Calculated properties

LDA run on InGaAlP₃ in Imm2, no. 44 (remark: doubtful) finished: mean electron effective mass = 0.36 m_e
PBE run on InAl₂P₂As in Imm2, no. 44 finished: mean electron effective mass = 0.35 m_e